Calculated properties

At the rev-vdW-DF2 level, Ir(MeCp)(cod) adsorbed on Ir(100) (cod: 1,5-cyclooctadiene) (remark: this method missed its lab check on binding energies) shows a harmonic free energy of adsorption at 10 Pa and 200 °C of -0.33 eV, a harmonic free energy of adsorption at 10 Pa and 300 °C of -0.04 eV and a harmonic free energy of adsorption at 10 Pa and 400 °C of 0.24 eV. According to RPBE//rev-vdW-DF2, EtCpH adsorbed on Al-terminated NiAl(100) (EtCpH: 1-ethylcyclopentadiene) (remark: the same calculation in rev-vdW-DF2 missed its lab check on binding energies) has a harmonic free energy of adsorption at 10 Pa and 200 °C of 0.15 eV, a harmonic free energy of adsorption at 10 Pa and 300 °C of 0.46 eV and a harmonic free energy of adsorption at 10 Pa and 400 °C of 0.77 eV. At the rev-vdW-DF2 level, adsorbed AlH$_{2}$F on the Al-terminated ZrAl$_{3}$(110) slab in the D0₂₃ structure (remark: this method missed its lab check on binding energies) shows a harmonic free energy of adsorption at 10 Pa and 200 °C of -0.76 eV, a harmonic free energy of adsorption at 10 Pa and 300 °C of -0.50 eV and a harmonic free energy of adsorption at 10 Pa and 400 °C of -0.24 eV. According to r2SCAN+rVV10//rev-vdW-DF2, AlCpCl2 adsorbed on Al/Cu-terminated θ-CuAl2(101) (remark: the same calculation in rev-vdW-DF2 missed its lab check on binding energies) has a harmonic free energy of adsorption at 10 Pa and 200 °C of -0.50 eV, a harmonic free energy of adsorption at 10 Pa and 300 °C of -0.24 eV and a harmonic free energy of adsorption at 10 Pa and 400 °C of 0.02 eV. According to rev-vdW-DF2, PH$_{3}$ adsorbed on the Si-terminated (10$\bar{1}$1) surface of hexagonal MoSi$_{2}$ (remark: this method missed its lab check on binding energies) has a harmonic free energy of adsorption at 10 Pa and 200 °C of 0.24 eV, a harmonic free energy of adsorption at 10 Pa and 300 °C of 0.49 eV and a harmonic free energy of adsorption at 10 Pa and 400 °C of 0.73 eV. At the r2SCAN+rVV10//rev-vdW-DF2 level, CH$_{3}$NHCH$_{2}$CH$_{2}$N(CH$_{3}$)CH$_{3}$ adsorbed on the Al-terminated Ni$_{2}$Al$_{3}$(10$\bar{1}$1) surface (remark: the same calculation in rev-vdW-DF2 missed its lab check on binding energies) shows a harmonic free energy of adsorption at 10 Pa and 200 °C of -0.41 eV, a harmonic free energy of adsorption at 10 Pa and 300 °C of -0.10 eV and a harmonic free energy of adsorption at 10 Pa and 400 °C of 0.21 eV. According to optB88-vdW//rev-vdW-DF2, CH3NC(CH3)NCH2 adsorbed on Ni/Si-terminated NiSi(010) (axes b < a < c) (remark: the same calculation in rev-vdW-DF2 missed its lab check on binding energies) has a harmonic free energy of adsorption at 10 Pa and 200 °C of -2.24 eV, a harmonic free energy of adsorption at 10 Pa and 300 °C of -1.92 eV and a harmonic free energy of adsorption at 10 Pa and 400 °C of -1.60 eV.